[r2SCAN+rVV10] ordered Cs₀.₅Li₀.₅I in Cmc2₁: theoretical VBM–CBM gap = 4.6 eV
[DD-r2SCANH with spin-orbit coupling] hexagonal YAlO3 in P63/mmc: difference between the lowest direct and fundamental band gaps (E_dir − Eg) in DD-r2SCANH = 0.36 eV
[DFT (PBEsol)] BaRh₂Si₂ in I4/mmm: net spin moment = 0.0 Bohr magnetons per atom
[r2SCAN+rVV10] MgO2 in Pa-3: net spin moment = 0.0 Bohr magnetons per atom
[DFT (PBEsol)] PdBeSi in F4̄3m, wavelength: 532, thickness: 10: lowest plasma energy ħω_p over all polarisations = 8.70 eV, intermediate-to-maximum principal plasma frequency ratio = 1, photon-energy span of the optically clear window above the lowest-lying plasmon mode = 0.00 eV, 532 nm reflectivity = 87 %, plasmonic figure of merit −ε′/ε″ at 532 nm = 4.23, CIELAB lightness = 95
[r2SCAN meta-GGA] CaScRuH₆ in F4̄3m: average volume per atom = 9 Å3/atom
[r2SCAN meta-GGA] BaYAgS₃ in C2/m: E_f = -1.9 eV per atom
[r2SCAN meta-GGA] Ba₆AgInN₂ in Cm: E_f = -0.5 eV per atom
[r2SCAN meta-GGA] Sr₃Ca₂Au₂O₈ in Fmmm: net spin moment = 0.0 Bohr magnetons per atom
[r2SCAN+rVV10, from the Fermi surface] Ti₃Mo₃Al₂ in R32: directionally averaged Drude plasma energy = 2.68 eV
[r2SCAN meta-GGA] CoF₃ in R3̄c: theoretical VBM–CBM gap = 1.1 eV
[r2SCAN meta-GGA] NbNiGe in Pnma: average volume per atom = 14 Å3/atom
[r2SCAN+rVV10] KMgSiP₂ in C2/m: theoretical Kane energy EP of the lowest direct interband transition = 0.10 eV, theoretical offset of the absorption edge above Eg = 0.54 eV
[r2SCAN+rVV10] MgInBr3 in R-3: theoretical VBM–CBM gap = 3.0 eV
[r2SCAN meta-GGA] HfAl₆ in Cmmm: E_f = -0.2 eV per atom
[HSE06 hybrid DFT] Na2Si3O7 in Cmc21: theoretical VBM–CBM gap = 6.6 eV
[r2SCAN+rVV10] Sc₃In₃SnSe₇ in R3: lowest zone-center optical phonon frequency = 34 1/cm, maximum zone-center phonon frequency with LO-TO splitting = 276 1/cm
[HSE06 hybrid DFT] RbIBr₂ in R3̄m: theoretical VBM–CBM gap = 2.6 eV
[a learned potential, Reuss's bound at 300 K, on a structure that the potential relaxed and DFT didn't] Ni₄BeB₄ in Immm: bulk modulus in the Reuss approximation at 300 K computed with a machine-learned force field = 216.3 GPa
[HSE06 hybrid DFT] RbNaGe2I6 in P1: theoretical VBM–CBM gap = 2.5 eV
[r2SCAN meta-GGA] Sn₄As₃ in R3̄m: Drude plasma frequency calculated with r2SCAN = 4.98 eV, r2SCAN square-wire resistivity ρ (w = 8 nm, T = 300 K) = 35.2 μΩ cm, ρph(77 K) from Ziman's formula with r2SCAN = 4.25 μΩ cm, r2SCAN phonon-limited TCR at 300 K = 0.35 % per K, Drude mean free time of electrons at 300 K from the r2SCAN functional = 8.9 fs, resistivity anisotropy ρ_max/ρ_min = 2.05
[r2SCAN meta-GGA] ThMoCN₂ in Cc: net spin moment = 0.0 Bohr magnetons per atom
[r2SCAN+rVV10] NdIrPt₂Be₂ in P6/mmm: maximum directional plasma frequency ωp,max = 7.47 eV, plasma frequency anisotropy (ωp,max − ωp,min) = 4.12 eV
[r2SCAN meta-GGA] Ba₅Ca₃Nb₉O₂₇ in R3: charge-current spin polarization Pj (majority spin positive) = 0.0 %
[r2SCAN meta-GGA] CsZn4Sb3 in R-3c: average volume per atom = 28 Å3/atom
[PBEsol with the coupling to phonons] NaLi4 in R-3m: electronic specific heat coefficient γ = 7.78 mJ/(mol K²)
[r2SCAN+rVV10] CuZrTaS₅ in Cmc2₁: E_f = -1.2 eV per atom
[r2SCAN meta-GGA] filled skutterudite LaOs₄P₁₂: average volume per atom = 16 Å3/atom
[DFT (PBEsol)] ZrBeGe in P63/mmc: λ⟨ω²⟩ = 119 meV², electron-phonon-coupling-weighted log-average phonon energy = 26.1 meV
[r2SCAN meta-GGA] MgThO₃ in Pnma: theoretical VBM–CBM gap = 5.4 eV
[LDA against the same structure] SrB₂O₄ in Pbcn, compare: structure: LDA energy relative to the lower-energy structure reported for its trial = 70 meV atom⁻¹
[r2SCAN meta-GGA] cubic KBH₄ in F4̄3m: E_f = -0.4 eV per atom [measured: formation enthalpy = -0.392 eV/atom (cubic, 298 K)]